DFT results

At the PBEsol level, the cadmium impurity atom on the (111) facet of Pd (palladium) (Fm-3m, #225) (unreconstructed vicinal (332), close-packed B-type steps (triangular microfacet), terrace width 12.7 Å, one Cd per 8.2 Å of step length, Cd adatom at an hcp terrace site) (remark: converged only to about 0.04 eV) shows a WF shift vs. the pristine surface of -0.47 eV. According to PBEsol, the solute Ag on the (0001) surface of Ru (P63/mmc) (unreconstructed, with the A step (close-packed, with a square microfacet), on the vicinal (01-19) surface with terraces 10.5 Å wide on average, between A and B steps in turn, one Ag per 8.1 Å of step, with Ag in place of a top-layer Ru atom at the step's foot) (remark: converged only to about 0.04 eV) has a WF shift vs. the pristine surface of -0.01 eV. At the PBEsol level, the Cl adatom on the (110) surface of Mo (molybdenum) (Im-3m, #229) ((5 4 -1) vicinal without reconstruction, 11.5 Å wide terraces separated by steps running along [1-11], step-bound Cl with 2-fold coordination to edge Mo, Cl–Cl spacing 8.1 Å along the step) (remark: converged only to about 0.04 eV) shows a WF shift vs. the pristine surface of 0.16 eV. At the PBEsol level, the silicon impurity atom on the (111) facet of Cu (copper) (Fm-3m, #225) (Si dopant occupying a surface Cu lattice site in the middle of the terrace, one dopant per 7.6 Å step length, non-reconstructed (332) vicinal slab, 11.7 Å terraces, close-packed B-step with a triangular microfacet) (remark: converged only to about 0.04 eV) shows a WF shift vs. the pristine surface of 0.01 eV. At the PBEsol level, the S adatom on the (111) surface of Ni (nickel) (Fm-3m, #225) (unreconstructed stepped (332) surface, 11.3 Å wide terraces, close-packed B steps with triangular microfacets, S adsorbed in hcp hollows at the terrace center every 7.3 Å parallel to the step, each bound to 3 terrace Ni) (remark: converged only to about 0.04 eV) shows a WF shift vs. the pristine surface of 0.02 eV.